Formula, Space group, Functional, Total magnetic moment per atom [Bohr magnetons per atom]
Cd3MnS2Se2, C2/m, vdW-DF2, 0.60